We ran RPBE//rev-vdW-DF2 on CH₃CH₂O* → CH₃CHO* + H* on Mo(110) and found that its energy barrier for the surface reaction from the adsorbed initial state is 0.93 eV.
When the reaction SiHI* → SiI* + H* on Si-terminated NbSi2(10-12) is calculated with rev-vdW-DF2 (remark: this method missed its lab check), the energy barrier for the surface reaction from the adsorbed initial state is 0.02 eV.